First-principles data

Crystal	Symmetry	Functional	E_vac − E_F [eV]
MgAuAl(110) surface	F-43m	r²SCAN	4.01
A15 Nb3Ir(210) surface	-	r²SCAN	4.12
Ti3ON3(100) surface	I-43m	r²SCAN	3.91
MnIrBi4(001) surface	P2_12_12	r²SCAN+rVV10	4.36
Eu3GaO(110) surface	Pm-3m	r²SCAN	2.41
IrCu2Zn(131) surface	C2/m	r²SCAN	4.99
MgNbIrZn(210) surface	F-43m	r²SCAN	3.66
In3Zr6N4(0001) surface	P-6m2	r²SCAN	4.03